| formula | space group | system | theory | remark | equilibrium Ea for N-vacancy-assisted diffusion from the ground-state site, Ti-rich [eV] | activation energy for N-vacancy-mediated diffusion at equilibrium under N-rich conditions, referenced to the most stable site [eV] |
|---|---|---|---|---|---|---|
| N1 Ti1 | Fm3̄m, #225 | In solute, chemical potentials bounded by the elemental phases or spontaneous vacancy formation, competing compounds not considered | PBEsol on r2SCAN geometries | the same calculation in r2SCAN missed its lab check; this route is in doubt | 6.17 | 13.79 |